Formula & Case & Theory & Remark & Result \\
\hline
TaN adsorbed on N-terminated ε-TaN(10-11) & - & r2SCAN+rVV10//rev-vdW-DF2 & the same calculation in rev-vdW-DF2 missed its lab check & formation energy w.r.t. Ta(s) + NH3(g) + H2(g) -0.32 eV \\
Al(CH3)_ads on ruthenium (0001) & - & RPBE//rev-vdW-DF2 & the same calculation in rev-vdW-DF2 missed its lab check & formation energy w.r.t. Al(s) + CH4(g) + H2(g) -0.64 eV \\
SiH3SiH2(ads) on Si-terminated WSi2(112), tetragonal phase & - & rev-vdW-DF2 & this method missed its lab check & formation energy referenced to gas-phase SiH4 and H2 -0.96 eV \\
CHNHC_ads on iridium (111) & - & r2SCAN+rVV10//rev-vdW-DF2 & the same calculation in rev-vdW-DF2 missed its lab check & formation energy E_f with respect to gaseous CH4, NH3 and H2 2.89 eV \\
Mo(cyclo[CCHCHCHCH])Cp adsorbed on Si-terminated Mo3Si(110) & - & RPBE//rev-vdW-DF2 & the same calculation in rev-vdW-DF2 missed its lab check & formation energy w.r.t. Mo(s) + CH4(g) + H2(g) 12.63 eV \\
Ru(CH3C(CH2)CH3)Cl3 adsorbed on the Al-terminated RuAl(100) surface & - & RPBE//rev-vdW-DF2 & the same calculation in rev-vdW-DF2 missed its lab check & reaction energy to form it from solid ruthenium and gaseous CH4, HCl and H2 0.64 eV \\
molecular N2 at an interstitial site in a-InGaZnO4 generated with a cooling rate of 3 K/ps & void-adjacent site where it sits as molecular N2 in charge state 0, neither N bonded to a metal, E_F at the CBM, relative to N2 gas & HISS & a learned potential made the glass; not checked against measurements; without dispersion; one site in one model; includes a lasting rearrangement of the glass & energy of formation for charge state 0 1.04 eV \\
MoCp(CO) adsorbed on Mo(110) & - & r2SCAN+rVV10//rev-vdW-DF2 & the same calculation in rev-vdW-DF2 missed its lab check; close to its periodic image, so may depend on the cell's size & reaction energy to form it from solid molybdenum and gaseous CH4, H2O and H2 5.54 eV \\